{"formula": "alpha-Ca", "case": "(1 1 0) slab, film thickness 13.5 Å", "xc": "GGA-PBEsol", "surface energy [J/m2]": 0.59}
{"formula": "NbReSi4", "sg": "#12", "case": "(1 0 0) slab, film thickness 11.9 Å", "xc": "PET-OMat-S (machine-learned potential)", "surface energy [J/m2]": 1.80}
{"formula": "AgCo2NaO4", "sg": "#12", "case": "(0 1 0) slab, film thickness 5.7 Å", "xc": "GGA-PBEsol", "surface energy [J/m2]": 1.45}
{"formula": "Te8WZr", "sg": "#89", "case": "(1 0 0) slab, film thickness 6.6 Å", "xc": "PET-OMat-S (machine-learned potential)", "surface energy [J/m2]": 0.07}